Simulation summary

Compound	Symmetry	Functional	Calculated least direct gap [eV]
Sr3O2(OH)2	No. 166	DFT-HSE06	5.24